Simulation summary

Crystal  Case  Theory  Remark  Result
bare monoclinic ZrO2(-111)  Si atom (in C2H6ClSi; bonded to 2 C and Cl, and to O of the surface) of reacted SiMe2Cl2 (split into C2H6ClSi (on O and Zr) and Cl (on Zr)), coverage 0.75 per nm²  r2SCAN ΔSCF on r2SCAN+rVV10 geometries  not checked against measurements; other products may be lower  core-level Si 2p3/2 binding-energy shift (relative to Si bonded to 2 C and 2 Cl in gaseous SiMe2Cl2) -1.07 eV; initial-state part of the Si 2p3/2 shift (relative to Si bonded to 2 C and 2 Cl in gaseous SiMe2Cl2) -0.01 eV; final-state (screening) part of the Si 2p3/2 shift (relative to Si bonded to 2 C and 2 Cl in gaseous SiMe2Cl2) -1.06 eV
Si0.5Ge0.5(100)-(2×1), with one H on each dimer atom  Si atom (in C4H12NSi; bonded to 2 H and N, and to Si of the surface) of the adsorbed product of the step Si-H* + SiH2(NEt2)2 → Si-SiH2(NEt2)* + HNEt2, coverage 0.82 per nm²  r2SCAN ΔSCF on r2SCAN+rVV10 geometries  not checked against measurements; one random arrangement of the alloy; the product may have lower forms  Si 2p3/2 core-level binding-energy shift relative to Si bonded to 2 H and 2 N in gaseous SiH2(NEt2)2 -1.24 eV; initial-state part of the Si 2p3/2 shift (relative to Si bonded to 2 H and 2 N in gaseous SiH2(NEt2)2) 0.68 eV; final-state (screening) part of the Si 2p3/2 shift (relative to Si bonded to 2 H and 2 N in gaseous SiH2(NEt2)2) -1.92 eV